According to ωB97X-D3(BJ), the transition state for the gas-phase protolysis reaction TiCl4 + HBr → TiBrCl3 + HCl (S = 0 pathway) has a Ti-Cl distance (breaking bond) of 2.43 Å, a Ti-Cl Mayer bond order (breaking bond) of 0.68, a H-Br distance (breaking bond) of 1.69 Å, a H-Br Mayer bond order (breaking bond) of 0.45, a Ti-Br distance (forming bond) of 2.64 Å and a Ti-Br Mayer bond order (forming bond) of 0.65.